Calculations on the Ga(CH2)(CH3)2 + HCl abstraction channel of the gas-phase Cl + Ga(CH3)3 reaction with ωB97X-D3(BJ) yield a d(C-H) for the reacting bond of reactant 1 of 1.10 angstrom, a MBO of the reacting C–H bond in reactant 1 of 0.95, a net charge on the Ga atom in reactant 1 by Hirshfeld partitioning of 0.52 e and a Hirshfeld charge q(C) at the first reactant's reaction site of -0.29 e.
Calculations on the transition state of the gas-phase abstraction Pt(CH3)2(cod) + CH3 → Pt(CH2)(CH3)(cod) + CH4 (doublet path; cod: 1,5-cyclooctadiene) with ωB97X-D3(BJ) yield a C-H distance (breaking bond) of 1.29 angstrom, a breaking-bond C-H MBO of 0.58, a length of the forming C–H bond of 1.42 angstrom and a Mayer bond order of the developing carbon–hydrogen bond of 0.46.
Calculations on the product complex of the gas-phase abstraction Ir(MeCp)(chd) + O → Ir(cyclo[C(CH2)CHCHCHCH])(chd) + OH (triplet; chd: 1,3-cyclohexadiene) with ωB97X-D3(BJ) yield a C–H separation for the bond that undergoes scission in the reaction of 4.37 angstrom, a Mayer bond order of the C–H bond broken in the reaction of 0.00, an O–H distance (bond formed in the reaction) of 0.96 angstrom and an O-H MBO (bond formed on reaction) of 0.96.
Calculations on the gas-phase abstraction Ta((CH3)3CN)(N(CH3)2)3 + H → Ta((CH3)3CN)(CH3NCH2)(N(CH3)2)2 + H2 with ωB97X-D3(BJ) yield a d(C-H) for the reacting bond of reactant 1 of 1.10 angstrom, a MBO of the reacting C–H bond in reactant 1 of 0.95, a net charge on the Ta atom in reactant 1 by Hirshfeld partitioning of 0.67 e and a Hirshfeld charge q(C) at the first reactant's reaction site of -0.07 e.
Calculations on gaseous CH2F2⁺ (doublet, cation of: difluoromethane) with ωB97X-D3(BJ) yield a C–H interatomic distance (central atom to ligand) of 1.173 angstrom, a C–F interatomic distance (central atom to ligand) of 1.277 angstrom, a F–C–F angle of 116 degrees, a fluorine–carbon–hydrogen angle of 112 degrees and a H–C–H angle of 88 degrees.
Calculations on the gas-phase oxidative-addition TS for Mo(CO)5 + CH4 → MoH(CH3)(CO)5 (reaction path with 2S+1 = 1) with ωB97X-D3(BJ) yield a C-H distance (breaking bond) of 1.89 angstrom, a breaking-bond C-H MBO of 0.18, a length of the forming Mo–C bond of 2.34 angstrom, a Mayer bond order of the developing molybdenum–carbon bond of 0.81, a length of the forming Mo–H bond of 1.69 angstrom and a Mayer bond order of the developing molybdenum–hydrogen bond of 0.65.
With ωB97X-D3(BJ), we obtain for the gas-phase abstraction Si(CH3)3(N(CH3)2) + CH3 → Si(CH2)(CH3)2(N(CH3)2) + CH4 a d(C-H) for the reacting bond of reactant 1 of 1.10 angstrom, a MBO of the reacting C–H bond in reactant 1 of 0.92 and a Hirshfeld charge q(C) at the first reactant's reaction site of -0.24 e.
Calculations on an intermediate of the gas-phase oxidative addition MoCp(CO)(NO) + CH4 → MoH(CH3)Cp(CO)(NO) (singlet, both breaking and forming bonds present) with ωB97X-D3(BJ) yield a C–H separation for the bond that undergoes scission in the reaction of 1.13 angstrom, a Mayer bond order of the C–H bond broken in the reaction of 0.84, a Mo–C distance (bond formed in the reaction) of 2.64 angstrom, a Mo-C MBO (bond formed on reaction) of 0.24, a Mo–H distance (bond formed in the reaction) of 2.00 angstrom and a Mo-H MBO (bond formed on reaction) of 0.16.
Calculations on the reactant-complex minimum on the gas-phase potential energy surface for the oxidative addition RhCl(CO)2 + CH4 → RhH(CH3)Cl(CO)2 (singlet spin state) with ωB97X-D3(BJ) yield a C–H separation for the bond that undergoes scission in the reaction of 1.12 angstrom, a Mayer bond order of the C–H bond broken in the reaction of 0.87, a Rh–C distance (bond formed in the reaction) of 2.45 angstrom, a Rh-C MBO (bond formed on reaction) of 0.21, a Rh–H distance (bond formed in the reaction) of 2.09 angstrom and a Rh-H MBO (bond formed on reaction) of 0.13.
Calculations on the entrance complex for the Ga(CH2)(CH3)2 + CH4 abstraction channel of the gas-phase Ga(CH3)3 + CH3 reaction (S = 1/2) with ωB97X-D3(BJ) yield a C–H separation for the bond that undergoes scission in the reaction of 1.10 angstrom, a Mayer bond order of the C–H bond broken in the reaction of 0.95, a C–H distance (bond formed in the reaction) of 3.43 angstrom and a C-H MBO (bond formed on reaction) of 0.00.
Calculations on the gas-phase reaction SiCl3(CH2CH2CH3) + Si(O)(OSiH3)3 → SiCl3(CH2CHCH3) + Si(OH)(OSiH3)3 (second reactant: a molecular model of a non-bridging oxygen, which is an Si-O radical; surface modeled: silica) with ωB97X-D3(BJ) yield a d(C-H) for the reacting bond of reactant 1 of 1.10 angstrom, a MBO of the reacting C–H bond in reactant 1 of 0.95 and a Hirshfeld charge q(C) at the first reactant's reaction site of -0.07 e.
With ωB97X-D3(BJ), we obtain for the gas-phase abstraction Ru(C6H6)(chd) + CH3 → Ru(cyclo[CH2CHCHCHCHCH])(C6H6) + CH4 (chd: 1,3-cyclohexadiene) a d(C-H) for the reacting bond of reactant 1 of 1.10 angstrom, a MBO of the reacting C–H bond in reactant 1 of 0.94, a net charge on the Ru atom in reactant 1 by Hirshfeld partitioning of 0.32 e and a Hirshfeld charge q(C) at the first reactant's reaction site of -0.08 e.
With ωB97X-D3(BJ), we obtain for the transition state of the gas-phase abstraction Ru(dmpd)2 + H → Ru(CH3C(CH2)CHC(CH2)CH2)(dmpd) + H2 (doublet path; dmpd: 2,4-dimethylpentadienyl) a C-H distance (breaking bond) of 1.34 angstrom, a breaking-bond C-H MBO of 0.49, a length of the forming H–H bond of 0.95 angstrom and a Mayer bond-order index for the developing H-H bond of 0.49.
With ωB97X-D3(BJ), we obtain for gaseous CH2Cl2⁺ (doublet, cation of: dichloromethane) a C–H interatomic distance (central atom to ligand) of 1.086 angstrom, a C–Cl interatomic distance (central atom to ligand) of 1.768 angstrom, a Cl–C–Cl angle of 90 degrees, a chlorine–carbon–hydrogen angle of 112 degrees and a H–C–H angle of 117 degrees.
With ωB97X-D3(BJ), we obtain for the transition state of the gas-phase oxidative addition Ir(MeCp) + CH4 → IrH(MeCp)(CH3) (step 2 of 2 along the singlet reaction coordinate) a C–H separation for the bond that undergoes scission in the reaction of 1.21 angstrom, a Mayer bond order of the C–H bond broken in the reaction of 0.69, an Ir–C distance (bond formed in the reaction) of 2.13 angstrom, an Ir-C MBO (bond formed on reaction) of 0.54, an Ir–H distance (bond formed in the reaction) of 1.79 angstrom and an Ir-H MBO (bond formed on reaction) of 0.34.
With ωB97X-D3(BJ), we obtain for the product complex (PC) for the abstraction AlH(CH3)2(g) + NH2(g) → AlH(CH2)(CH3)(g) + NH3(g) (S = 1/2) a C–H separation for the bond that undergoes scission in the reaction of 3.26 angstrom, a Mayer bond order of the C–H bond broken in the reaction of 0.00, a N–H distance (bond formed in the reaction) of 1.02 angstrom and a N-H MBO (bond formed on reaction) of 0.97.
Calculations on gaseous CHCl2I⁺ (doublet, cation of: dichloroiodomethane) with ωB97X-D3(BJ) yield a d(C–H) of 1.086 angstrom, a length of the shortest bond between central C and ligand Cl of 1.702 angstrom, a largest C–Cl separation between centre and ligand of 1.758 angstrom, a d(C–I) of 2.159 angstrom, a Cl–C–Cl angle of 116 degrees and a narrowest Cl–C–H angle of 111 degrees.
Calculations on the gas-phase reaction Si(CH3)3(NHSi(CH3)3) + Si(O)(OSiH3)3 → Si(CH2)(CH3)2(NHSi(CH3)3) + Si(OH)(OSiH3)3 (second reactant: a molecular model of a non-bridging oxygen, which is an Si-O radical; surface modeled: silica) with ωB97X-D3(BJ) yield a d(C-H) for the reacting bond of reactant 1 of 1.10 angstrom, a MBO of the reacting C–H bond in reactant 1 of 0.93 and a Hirshfeld charge q(C) at the first reactant's reaction site of -0.24 e.
With ωB97X-D3(BJ), we obtain for the reactant complex of the gas-phase abstraction Zn(C2H5)2 + CH3 → Zn(CH3CH)(C2H5) + CH4 (doublet) a C–H separation for the bond that undergoes scission in the reaction of 1.11 angstrom, a Mayer bond order of the C–H bond broken in the reaction of 0.94, a C–H distance (bond formed in the reaction) of 3.42 angstrom and a C-H MBO (bond formed on reaction) of 0.00.
Calculations on gaseous CH3I⁺ (doublet, cation of: iodomethane) with ωB97X-D3(BJ) yield a C–H interatomic distance (central atom to ligand) of 1.087 angstrom, a d(C–I) of 2.114 angstrom, a H-C-H bond angle (min.) of 111 degrees, a ∠(H–C–H)_max of 115 degrees, a narrowest H–C–I angle of 104 degrees and a largest ∠H–C–I of 107 degrees.
With ωB97X-D3(BJ), we obtain for the transition state of the gas-phase abstraction Ir(EtCp)(chd) + CH3 → Ir(cyclo[CH2CHCHCHCHCH])(EtCp) + CH4 (doublet path; chd: 1,3-cyclohexadiene) a C-H distance (breaking bond) of 1.28 angstrom, a breaking-bond C-H MBO of 0.55, a length of the forming C–H bond of 1.42 angstrom and a Mayer bond order of the developing carbon–hydrogen bond of 0.49.
Calculations on gaseous SiI3CH3 with PBE0-D3(BJ) yield a C–H distance of 1.09 angstrom, a Si–C distance of 1.85 angstrom and a Si–I distance of 2.44 angstrom.
With ωB97X-D3(BJ), we obtain for the reactant complex of the gas-phase abstraction Cu(iPr-amd) + CH3 → Cu(CH3CH(CH2)NC(CH3)NCH(CH3)CH3) + CH4 (doublet; iPr-amd: N,N'-diisopropylacetamidinate) a C–H separation for the bond that undergoes scission in the reaction of 1.10 angstrom, a Mayer bond order of the C–H bond broken in the reaction of 0.96, a C–H distance (bond formed in the reaction) of 2.93 angstrom and a C-H MBO (bond formed on reaction) of 0.00.
Calculations on the reactant complex of the gas-phase abstraction Ni(dmap)2 + H → Ni(CH3N(CH3)CH2C(CH3)O)(dmap) + H2 (doublet; dmap: 1-dimethylamino-2-propoxide) with ωB97X-D3(BJ) yield a C–H separation for the bond that undergoes scission in the reaction of 1.11 angstrom, a Mayer bond order of the C–H bond broken in the reaction of 0.91, an interatomic distance for the H-H bond made in the reaction of 2.87 angstrom and a bond order (Mayer) of the H-H bond created by the reaction of 0.00.